Simulation summary

Calculations on an In atom (bonded to 5 O; 3.48 Å from the defect) at interstitial H (charge -1; as H on metal; nearest metals In at 1.8 Å, Ga at 2.7 Å, Zn at 2.8 Å, Ga at 3.1 Å and In at 3.3 Å) in a-InGaZnO$_{4}$ at a low density of 4.75 g/cm³ with r²SCAN (remark: not checked against measurements; a learned potential made the glass; usually not the lowest form at this charge; without the cell's charged background, about 0.2 eV higher per unit of positive charge; with the core hole its sign may differ) yield an initial-state In 1s core-level shift (CLS) from the mean In binding energy in the defect-free film of 0.00 eV and an initial-state chemical shift of the In 1s XPS binding energy from the same atom's defect-free value of 0.09 eV.